Computed values

Formula; Symmetry; Case; Functional; Remark; Result
aqueous F⁻ attack on cluster-modeled low-k organosilicate (Si(CH3)(OH)2-OSi(OH)3) with Si-O bond rupture; -; associative pathway, 3 additional explicit waters, etchant concentration 1 mol/L; ωB97M-V/C-PCM//B3LYP-D4; this method missed its lab check; "largest free energy barrier at 25 °C measured from the reactants or any preceding minimum 62.1 kJ/mol; log10 of the per-bond transition state theory rate in s⁻¹ at 25 °C in 1 M etchant 1.9"
gas-phase reaction Mn(guan)2 → Mn(guan) + guan; -; guan: N,N'-diisopropyl-2-dimethylamidoguanidinato; PBE0-D3(BJ); -; "shortest Mn-N bond to the ligand that leaves, measured in the reactant before dissociation 2.108 angstrom; longest Mn-N contact to the leaving ligand before dissociation, in the reactant 2.111 angstrom; total bond order to the leaving ligand (Wiberg-Mayer analysis) 0.63; net Bader charge on the leaving group in the reactant -0.70 e; non-ZPE-corrected dissociation energy to fragments in their unrelaxed geometries 451 kJ/mol"
β-Si3N4(0001) with 6.0 OH and 6.0 NH per nm²; -; tetrakis(dimethylamido)hafnium adsorbed, 1.50 nm² cell; optB88-vdW//r2SCAN+rVV10; "not checked against measurements; the slab has a lower form"; molecular E_ads, negative for exothermic adsorption -1.18 eV
MoO2Cl2(a) → MoOCl2(a) + O(a) on the Mo(110) surface with a preadsorbed oxygen density of 10.7 atoms/nm²; -; in-plane cell area 1.12 nm²; rev-vdW-DF2; "this method missed its lab check on clean surfaces' barriers; the layer rearranges into a higher form than its reference, and a lower one may exist; an adsorbed state may be short-lived; it may split as it lands; the layer has a lower arrangement that the search missed; the barrier may be far too high, as the path may not begin at the reactant's lowest pose"; barrier height from the adsorbed reactant to the transition state 0.66 eV
O/TiN(100) with 1.4 O atoms nm⁻² adsorbed on the originally clean surface; -; surface area of 0.71 nm² per cell; r2SCAN+rVV10; "a rebuilt layer, which a real surface needn't reach; from a provisional projection"; "ICOHP(O-Ti), mean for added O bonded to 1 Ti -10.84 eV; ⟨ICOBI⟩(O–Ti), added O, CN_Ti = 1 2.04"
O at the Σ5 (210)[001] symmetric tilt grain boundary in bcc W; -; one solute atom per 0.90 nm²; r²SCAN; this method missed its lab check; segregation energy from interstitial solution in bulk tungsten to the energetically most favourable site (negative if bound) -3.41 eV
cubic In2O3; -; Rh_{In}, indium site of S6 point symmetry, uncharged, [defect] = 1 × 10²⁶ m⁻³; PBEsol (partly with r2SCAN force constants) + T-matrix and Boltzmann transport; the same calculation in r2SCAN missed its lab check; "phonon thermal conductivity at 300 K with the defect's mass mismatch but unchanged force constants 12.8 W/m-K; lattice thermal conductivity κ_L at 300 K including only the force-constant perturbation of the defect 12.3 W/m-K"
clean CoSi2(111) surface with Si–Co–Si trilayer termination; -; Cl atom (bonded to Si and Co of the surface) of reacted ZrCl4 (split into Cl3Zr (on Co and Si) and Cl (on Co and Si)), adsorbed at an areal density of 0.91/nm²; r2SCAN ΔSCF on r2SCAN+rVV10 geometries; "its lab check passed, but had no case like this; other products may be lower"; Fermi-referenced Cl 2p3/2 XPS binding energy calibrated to a single measured peak 198.82 eV
gas-phase dissociative ionization e⁻ + HfMe(NMe2)2 → Hf(NMe2)2⁺ + CH3 + 2 e⁻; -; -; ωB97M-V//ωB97X-D3(BJ); not checked against measurements; thermochemical threshold at 0 K 8.79 eV
appearance of Cl⁺ from gaseous BCl2(PH3) under electron impact (co-products: BCl(PH3) + 2 e⁻); -; -; PBE0-D3(BJ)//ωB97X-D3(BJ); "not checked against measurements; a ground state's spin is unsure; a ligand is only loosely held, with no true bond"; thermochemical threshold at 0 K 17.67 eV
AlN; -; Ni_{Al}, minimum-energy configuration at every charge state; HSE06; not checked against measurements; "ΔE^f (q = -1, E_F = E_v, hydrostatic, ΔV/V_0 = -1.5%) 75 meV; ΔE^f (q = -1, E_F = E_v, hydrostatic, ΔV/V_0 = +1.5%) -76 meV; formation enthalpy change of the defect in charge state -1 with -2% equibiaxial strain in the (001) plane, Fermi energy at the valence-band edge 347 meV; formation enthalpy change of the defect in charge state -1 with +2% equibiaxial strain in the (001) plane, Fermi energy at the valence-band edge -386 meV; ΔE_form (-1% strain, uniaxial stress ∥ [100], q = -1, E_F at VBM, most stable orientation) 54 meV; ΔE_form (+1% strain, uniaxial stress ∥ [100], q = -1, E_F at VBM, most stable orientation) -85 meV"
the second transition state in the aqueous cleavage of the Ga-As bond of Ga(OH)2(H2O)-AsH2 (a cluster model of GaAs) by OH⁻; -; "3 further explicit waters, etchant at 1 mol/L, hydrolysis; at this point: H transfer"; ωB97M-V/SMD//B3LYP-D4; -; "partial charge on the central Ga from IAO population analysis 1.36 e; leaving As atom charge (IAO) -0.44 e"
solid Ti(C7H9N)Br4 (C7H9N has SMILES Cc1cccc(C)n1); -; molecular crystal, space group C2, 2 formula units per primitive cell; r2SCAN-D4//rev-vdW-DF2; "the same calculation in rev-vdW-DF2 missed its lab check on differences between like compounds; melting and decomposition are ignored; this method overstates metal-organics' vapor pressures, on average over tenfold"; "log10 of the 25 °C saturation vapor pressure in Pa -2.2; log10 of the 125 °C saturation vapor pressure in Pa 2.3; log10 of the 175 °C saturation vapor pressure in Pa 3.8; log10 of the 225 °C saturation vapor pressure in Pa 5.0; T_sub(P_vap = 1 Torr) 393 K"
polar orthorhombic (Pca21) ZrO2 with Ti on 12.5% of the cation sites; -; (111) film at -2% biaxial strain, one quasi-random Zr28Ti4O64 cell; HSE06 on r2SCAN+rVV10 geometries; not checked against measurements; computed band gap (counting any defect levels) 4.68 eV
N on O's site in amorphous In-Zn oxide (In:Zn = 5:1); -; at an O site originally bonded to Zn at 1.93 Å, In at 2.10 Å, In at 2.14 Å; DD-PBE0; "a learned potential made the glass; not checked against measurements, and a related check on crystals missed; a single hole may be bound too weakly; one site in one model"; effective correlation energy U_eff -0.21 eV
Cu-site Mo at the symmetric tilt grain boundary with (101) boundary plane and [010] tilt axis in θ-CuAl2; -; substituting for Cu on the boundary plane, one solute atom per 0.92 nm²; r²SCAN; "not checked against measurements; a lower structure of the clean boundary exists"; E_seg vs. substitutional solute in bulk CuAl2 (E_seg < 0: segregation favored) -0.17 eV
low-density amorphous InGaZnO4 (4.75 g/cm³); -; "In atom (neighbours O at 2.07, 2.10, 2.11, 2.12 and 2.24 Å; nearest metal Ga at 2.84 Å; 5.09 Å from the defect) at an O vacancy (charge +1; the missing O was bonded to 1 In and 2 Ga; nearest metals In at 1.8 Å, Ga at 1.8 Å, Ga at 2.8 Å, Ga at 3.2 Å and Zn at 3.6 Å)"; LAK on r2SCAN geometries; "not checked against measurements; a learned potential made the glass; the isotropic part lacks core polarization; this form is never the stable one in HSE06"; "a_iso(¹¹⁵In) 201 MHz; smallest-magnitude principal value of the ¹¹⁵In hyperfine tensor 195 MHz; ¹¹⁵In A-tensor principal value (middle by absolute value) 195 MHz; A_max(¹¹⁵In) (hyperfine principal value of largest magnitude) 214 MHz"
W(110)/m-HfO2(010)/W(110) stack with 5.6 extra O atoms per nm²; -; "interstitial O (1.5 Å into the monoclinic HfO2(010) from the electrode's outer plane; nearest its centre are O at 0.0 Å, Hf at 2.0 Å and W at 2.0 Å) in a stack"; PBEsol on r2SCAN geometries; "atoms' shifts narrowly missed their lab check; one small model of the interface"; "defect-induced initial-state Hf 4f core-level shift for one atom 2.0 Å from the defect center -0.17 eV; defect-induced initial-state W 4f core-level shift for one atom 2.0 Å from the defect center 0.33 eV; defect-induced initial-state W 4f core-level shift for one atom 2.1 Å from the defect center 0.39 eV; defect-induced initial-state O 1s core-level shift for one atom 2.4 Å from the defect center -0.14 eV; change in O 1s binding energy on introducing the defect (initial-state model, single atom, lower in value of 2 kinds of site 2.6 Å from the defect centre) -0.03 eV; defect-induced O 1s core-level binding energy shift (initial-state approximation, single atom at 2.6 Å from the defect centre, higher-valued of 2 groups there) 0.17 eV"
amorphous In-Zn oxide (In:Zn = 1:3); -; "Zn atom (bonded to 4 O; 2.97 Å from the defect) at an O vacancy holding two H (charge 0; as two H on metals; the missing O was bonded to 3 In and 1 Zn; nearest metals In at 2.1 Å, Zn at 2.1 Å, In at 2.2 Å, In at 2.6 Å and Zn at 2.9 Å)"; r²SCAN; "not checked against measurements; a learned potential made the glass; with the core hole its sign may differ"; "Zn 1s binding energy shift in the initial-state approximation, relative to the Zn mean in the pristine film -0.01 eV; Zn 1s binding energy shift in the initial-state approximation, relative to the same atom without the defect 0.02 eV"
loss of one H atom from adsorbed CH3CH(CH3)OH to the Ir(111) surface, leaving CH3C(CH3)OH* and H*, at a fluorine precoverage of 11.6 atoms per nm²; -; in-plane cell area 1.03 nm²; harmonic transition-state theory on optB88-vdW//rev-vdW-DF2; "the same calculation in rev-vdW-DF2 missed its lab check on clean surfaces' barriers; the barrier may be too low, as DFT didn't follow the whole path; any barrier to entering the layer is left out; may be too fast, as any rise to the separated fragments isn't counted"; log10 of the reactive sticking coefficient at 300 °C, neglecting site blocking by the layer 0.0
ordered Sc0.125Al0.875N; No. 8; Si_{i}, chemically ordered alloy; DD-RSH-CAM; "a lower state may be missing; not converged with the cell's size; this method missed its lab check"; "(-/2-) thermodynamic transition level above the valence band edge 4.78 eV; (-/2-) thermodynamic transition level below the conduction band edge 1.23 eV"
TiSi2; No. 70; W_{i} diffusion, lattice parameters a < b < c; r²SCAN; -; "magnetic moment of W at the transition state 0.0 μ_B; transition-state relaxation volume 24.6 Å3; shortest W–Si separation in the transition-state geometry 2.37 angstrom; shortest W–Ti separation in the transition-state geometry 2.45 angstrom"
Si(001)-(2×1):H surface, apart from the reacting sites; -; reaction SbH3(g) → SbH2* + H* (dissociative adsorption) at the two atoms of one dimer (bare Si and bare Si), A = 2.36 nm² per surface cell; rev-vdW-DF2//r2SCAN+rVV10; not checked against measurements; "adsorption energy prior to reaction, negative for binding -0.66 eV; energy change on going from the separated reactants to the product -2.54 eV"
intermediate in the aqueous oxidation of the Si-H bond of SiF3-H by HO2⁻; -; "3 further explicit waters, etchant at 1 mol/L, multistep oxidation; at this point: adduct"; ωB97M-V/SMD//B3LYP-D4; -; "Si-H WBO (bond to leaving group) 0.80; partial charge on the central Si from IAO population analysis 1.77 e; leaving H atom charge (IAO) -0.25 e; Si–O Wiberg index for the newly created bond 0.55"
Σ5 (310)[001] symmetric tilt grain boundary in fcc Cu; -; uniaxial tensile strain along the GB normal, no Poisson contraction, 0 K, 40-site bicrystal, narrowest width 3.6 Å, GB separation 12 Å, cutoff energy 450 eV; PBEsol; "not checked against measurements; usually a few % past an instability"; highest normal stress reached in ideal tensile deformation 18.6 GPa
the reaction BH2OC(CH3)(CHC(CH3)(O))* → acac* + BH2* on Ru(0001); -; acac: acetylacetonate; rev-vdW-DF2; this method missed its lab check; "barrier height from the adsorbed reactant to the transition state 1.01 eV; E_TS relative to the gas-phase reactant -1.71 eV"
Nb; -; Al_{Nb}; RPBE; the same calculation in PBEsol missed its lab check; isotropic elastic dipole (positive for lattice expansion) -2.4 eV
decomposition of adsorbed Al(CH3)2Cl2 to adsorbed Al(CH3)Cl2 and adsorbed CH3 on Al/Co-terminated CoAl(110); -; -; rev-vdW-DF2; "this method missed its lab check; a bond is so stretched that an adsorbate may be little more than its pieces; a pose with a barely broken bond is lower; the barrier may be too low, as DFT didn't follow the whole path; no saddle, as the path falls straight to the products"; top of the proposed energy profile, referenced to the adsorbed reactant 0.20 eV
chlorinated m-HfO2(-111), Cl areal density 9.2 × 10¹⁴ cm⁻²; -; reaction Hf* + 4 Cl* + H2(g) → Hf vacancy + HfHCl3(g) + HCl(g) at a top Hf atom (originally bonded to 4 O and 3 Cl), surface area of 1.31 nm² per cell; RPBE//r2SCAN+rVV10; "r2SCAN+rVV10 missed its lab check on which materials etch; includes the strain of a crowded layer; may include a rearrangement of the surface"; ΔE_rxn per atom removed (overall reaction) -0.61 eV
gas-phase reaction Ni(dmap)2 → Ni(dmap)(CH3) + CH3N(CH3)CH2CHO; -; dmap: 1-dimethylamino-2-propoxide; PBE0-D3(BJ); "not checked against measurements; a ground state's spin is unsure"; "molar enthalpy of reaction at 298 K 229.7 kJ/mol; ΔS_reaction (T = 298 K, P = 1 bar) 266 J/(mol K)"
an extra K atom in amorphous silicon oxycarbide with 9% C and no H; -; charge +1, mean over cells; PBEsol on r2SCAN geometries; "not checked against measurements; the glass is a bond-switching model; a lower path may be missing"; energy barrier to migrate 10 Å from the most stable site 0.42 eV
anatase TiO2(001) surface hydroxylated with 4.7 singly coordinated (terminal) OH per nm²; -; reaction O-H* + MoO2Cl2 → O-MoO2Cl* + HCl (first ligand exchange), A = 1.28 nm² per surface cell; RPBE//r2SCAN+rVV10; not checked against measurements; "ΔE_rxn from the separated reactants to the separated products 0.24 eV; reaction energy ΔE, separated reactants → separated products, at the most favorable site found 0.72 eV; ΔE_rxn from the separated reactants to the adsorbed products, prior to desorption 0.06 eV; E_des (product) 0.18 eV"